* tungsten dinitride in P6422, no. 181: r²SCAN effective mass of conduction electrons within the a–b plane 0.27 mₑ, effective mass of electrons along the crystallographic c axis 0.45 mₑ
* CaYAgTe2Se in Cmcm, no. 63: r²SCAN+rVV10 effective electron mass in the a direction 0.38 mₑ, electron m* (∥ b) 0.93 mₑ, effective mass of electrons along the crystallographic c axis 1.2 mₑ
* Pb2Cu10O4(SeO3)4Cl7 in Cm: r²SCAN+rVV10 electron m* (∥ b) 2.2 mₑ, out-of-plane (⊥ ab) electron effective mass m* 17 mₑ, effective electron mass in the a direction 23 mₑ
* Na2CeBiSe4 in P2/m: r²SCAN+rVV10 electron m* (∥ b) 0.20 mₑ, effective electron mass in the a direction 0.46 mₑ, out-of-plane (⊥ ab) electron effective mass m* 1.1 mₑ
* PbPu(HF2)2F4 in C2/m, no. 12: r²SCAN electron m* (∥ b) 15 mₑ
* Rb2Pd3Se4 in Fddd, no. 70: r²SCAN+rVV10 effective mass of electrons along the crystallographic c axis 0.77 mₑ, electron m* (∥ b) 0.80 mₑ, effective electron mass in the a direction 1.3 mₑ
* C12H30Cl3CoN6 in R-3, no. 148: r²SCAN+rVV10 effective mass of conduction electrons within the a–b plane 28 mₑ, effective mass of electrons along the crystallographic c axis 38 mₑ
* CaV2(HPO4)(PO4)2 in P21/c, no. 14: r²SCAN+U effective electron mass in the a direction 3.1 mₑ
* LiAcMgSe3 in P21/m, no. 11: r²SCAN electron m* (∥ b) 0.38 mₑ, electron effective mass at 4° from the a axis 0.44 mₑ, electron m* at 4° relative to the a–b plane normal 6.7 mₑ
* C10H8N2O7P2Sn3 in P-1: r²SCAN+rVV10 electron effective mass at 4° from the a axis 1.8 mₑ, effective electron mass at 14° to the b* axis 6.5 mₑ, electron m* at 3° relative to the a–b plane normal 24 mₑ
* GaHfMoO6 in P42nm, no. 102: r²SCAN+U effective mass of conduction electrons within the a–b plane 6.4 mₑ, effective mass of electrons along the crystallographic c axis 17 mₑ
* Se in C2221: r²SCAN+rVV10 effective mass of electrons along the crystallographic c axis 0.78 mₑ, effective electron mass in the a direction 0.80 mₑ, electron m* (∥ b) 1.2 mₑ
* KCaCrF6 in P-31c, no. 163: r²SCAN+U effective mass of conduction electrons within the a–b plane 39 mₑ
* FrCeAgS3 in Cmcm, no. 63: r²SCAN+rVV10 effective electron mass in the a direction 34 mₑ
* C15H16N4O2 in Cc: r²SCAN+rVV10 effective electron mass at 3° to the c direction 3.6 mₑ
* MnIn5Br8 in R3m: r²SCAN+U+rVV10 effective mass of conduction electrons within the a–b plane 0.56 mₑ, effective mass of electrons along the crystallographic c axis 1.2 mₑ
* GdSiTe3 in R-3: r²SCAN+rVV10 effective mass of conduction electrons within the a–b plane 0.47 mₑ, effective mass of electrons along the crystallographic c axis 36 mₑ
* RbCrP2Se5S2 in C2, no. 5: r²SCAN+rVV10 electron m* (∥ b) 2.0 mₑ, electron m* at 10° relative to [10−1] 5.3 mₑ, electron m* at 8° relative to [101] 11 mₑ
* Bi2Te2O5(TeO3)2 in P21/c, no. 14: r²SCAN electron effective mass at 2° from the a axis 0.81 mₑ, electron m* (∥ b) 2.1 mₑ, electron m* at 2° relative to the a–b plane normal 5.8 mₑ
* TlAg2AuF8 in P-1: r²SCAN electron m* at 28° relative to [1−10] 0.54 mₑ, electron m* at 13° relative to [110] 0.58 mₑ, electron m* at 7° relative to [1−11] 0.87 mₑ
* KBe2B2O4(BO3) in Pmn21, no. 31: r²SCAN effective mass of electrons along the crystallographic c axis 0.53 mₑ, effective electron mass in the a direction 0.69 mₑ, electron m* (∥ b) 0.83 mₑ
* Zn2Sn2As3P in C2, no. 5: r²SCAN+rVV10 electron effective mass at 28° from the a axis 0.049 mₑ, electron m* (∥ b) 0.052 mₑ, electron m* at 28° relative to the a–b plane normal 0.058 mₑ
* CaAg2NiF6 in Pmmn, no. 59: r²SCAN+U electron m* (∥ b) 0.54 mₑ, effective electron mass in the a direction 0.56 mₑ, effective mass of electrons along the crystallographic c axis 0.56 mₑ
* LaSiBO5 in P31: r²SCAN effective mass of electrons along the crystallographic c axis 44 mₑ